Calculated properties

[RPBE//rev-vdW-DF2] the reaction CoCp2* + H* → Co(Cp)* + CpH* on Co(0001) (remark: the path may rise further; a lower path, on which other bonds change too, may exist; an H atom lies under the surface at this top, so a lower path may exist; only an estimate, as no saddle converged): ETS − EIS, with the reactants adsorbed separately as the initial state = 2.15 eV